Task: estimate the HSE06 ΔSCF on r2SCAN geometries result for a defect pair of a tin atom occupying a gallium lattice site and a vacancy on the gallium sublattice (SnGa–VGa) in Ga1 In1 O4 Zn1 (P2/m) (Ga and Zn ordered in rows, charge -2, atom: Zn with 5 O at 1.97 to 2.08 Å, 3.1 Å from the defect) (remark: such values missed their lab check, which had only other elements).
Answer: Zn 2p core-level shift relative to the perfect crystal -1.10 eV